Computed values

Within DFT-PBEsol, IrPtNi3Al5 [P4mm] is found to have an elastic constant C33 of 229.9 GPa, an elastic constant C44 of 116.7 GPa, a Poisson's ratio (Hill average) of 0.324, a longitudinal speed of sound in a polycrystal of 5.664 km/s, a transverse speed of sound in a polycrystal of 2.889 km/s and an elastic Debye temperature of 414.2 K.